| Compound | System | Functional | Remark | Result |
|---|---|---|---|---|
| Al(C2H5)Cl* → AlCl* + C2H5* on Al/Ru-terminated RuAl(110) | - | rev-vdW-DF2 | this method puts whole depositions too far uphill | reaction energy (each species adsorbed separately) -0.24 eV |
| (110)-oriented MgF2 surface | ligand transfer F* + SiCl(CH3)3 → Cl* + SiF(CH3)3, which hands Cl to a top Mg atom (originally bonded to 5 F), 1.58 nm² cell | ωB97M-V//r2SCAN+rVV10 | not checked against measurements; the ligand ends on another atom | reaction energy (from the separated reactants to the separated products) -0.06 eV; desorption energy of the gaseous product 0.65 eV |
| elementary step CH3C(CH)O* + O* → CH3C(C)O* + OH* on Pt(111) | - | RPBE//rev-vdW-DF2 | not checked against measurements | reaction energy (each species adsorbed separately) -0.35 eV |
| Ru(10-10) with 1.1 Cl/nm² on the terrace | etch step *RuO + *Cl → RuOCl(g) (the Ru is an adatom, and takes Cl from the terrace), 0.92 nm² cell | r2SCAN+rVV10 | not checked against measurements; r2SCAN+rVV10's magnetism here may be an artefact | reaction energy (to the adsorbed products, before desorption) -0.04 eV; reaction energy (to the adsorbed product in its lowest form found) -0.43 eV |